Au substituting for Ni (next to 2 Si and 6 V) in V2CoNi2Si4 (P3m1) (1 in 8) was studied in GGA-PBEsol, where its cell parameter a equals 3.671 Å, its c-axis length equals 10.41 Å, its mean distance between the dopant and its 8 nearest neighbours equals 2.737 Å and its change in average atomic volume equals 2.135 %.
Within HSE06 hybrid DFT, ordered Ba0.5Ca0.5ZnGa (P-3m1) is found to have an electronic density of states near the Fermi level (within about 0.4 eV) of 0.396 states/eV per atom.
A neutral missing O atom (VO) (site 2 of 5) in ordered Cd0.125Zn0.875O (Pmm2) (32-atom supercell, referenced to the pure elements) was studied in GGA-PBEsol, where its E_f equals 3.8 eV.
FeCo2B (Pnma) was studied in HISS, where its electronic density of states near the Fermi level (within about 0.4 eV) equals 0.271 states/eV per atom and its spin polarisation near the Fermi level equals -26.14 %.